Simulation summary

r2SCAN (VASP) run on InAs [F-43m], C on As's site at the intrinsic stacking fault on (111), charge -1 (remark: not checked against measurements; uncertain by about 0.005 eV from the potential step across the fault) finished: dopant segregation energy at the site closest to the fault plane, taken from the side of the polar fault with the lower dopant energy, negative values meaning segregation is favored = 0.042 eV, dopant segregation energy at the most favorable site near the fault, taken from the side of the polar fault with the lower dopant energy, negative values meaning segregation is favored = 0.011 eV